Calculations on a (110)-oriented Ba₂Ru₃O₉ surface (I23, No. 197) with DFT-r2SCAN yield a surface energy of 0.9 J/m².
With DFT-r2SCAN, we obtain for Cu4WO5 (I4) a density of 6.61 g cm⁻³, a decomposition energy (negative if stable) of 45 meV per atom and a cohesive energy per atom of 4.96 eV/atom.